First-principles data

Q: What does rev-vdW-DF2 give for the CH3NHCH2 adsorbate on the Al/Co-terminated CoAl(110) facet?
A: The shortest adsorbate-to-substrate C–Co bond distance is 2.03 Å, the shortest adsorbate-to-substrate C–Al bond distance is 2.44 Å, the shortest adsorbate-to-substrate H–Co bond distance is 1.73 Å, the shortest adsorbate-to-substrate N–Al bond distance is 2.03 Å, the longest C–H bond in the adsorbed species is 1.18 Å and the longest C–N bond in the adsorbed species is 1.50 Å.